{"formula": "low cristobalite (SiO₂)", "case": "(001) surface plane, 5.3 Å thick film", "xc": "DFT (PBE)", "mean nearest-neighbour (NN) spacing [angstrom]": 1.577, "separation of the film's two opposite outermost atomic planes [angstrom]": 4.339, "closest atom–atom distance [angstrom]": 1.529}